Calculated properties

* AlF<sub>3</sub> adsorbed on the Al/Ru-terminated RuAl(110) surface: rev-vdW-DF2 nearest surface Ru distance from adsorbate Al 2.55 Å, shortest bond from adsorbate Al to surface Al 2.80 Å, nearest surface Al distance from adsorbate F 1.94 Å, nearest surface Ru distance from adsorbate F 2.32 Å, longest intra-adsorbate Al-F bond length 1.81 Å